First-principles data

Task: estimate the r²SCAN+rVV10 result for the reaction O-H* + SiMe2(NMe2)2 → O-SiMe2(NMe2)* + HNMe2 (SiMe2(NMe2)2 = bis(dimethylamino)dimethylsilane) on β-Si3N4(0001) with mixed OH/NH termination (6.0 and 6.0 groups per nm², respectively) (surface cell area 1.50 nm²) (remark: the slab has a lower form).
Answer: d_TS(H–N) of the bond formed in the reaction 1.01 Å, d_TS(Si–O) of the bond formed in the reaction 1.81 Å, d_TS(O–H) of the bond cleaved in the reaction 2.29 Å, d_TS(Si–N) of the bond cleaved in the reaction 2.22 Å, TS imaginary frequency (lower bound) 44 cm-1 and zero-point energy correction to the transition-state energy relative to the separated reactants 0.13 eV

Task: estimate the r²SCAN+rVV10 result for the reaction HfCp2Cl2 → C10H9Cl2Hf* + H* (by C-H scission, with the H going to the surface's N; HfCp2Cl2 = dichlorobis(cyclopentadienyl)hafnium) on TiN (100), bare (surface cell area 1.16 nm²).
Answer: d_TS(H–N) of the bond formed in the reaction 1.33 Å, d_TS(C–H) of the bond cleaved in the reaction 1.37 Å and TS imaginary frequency (lower bound) 1240 cm-1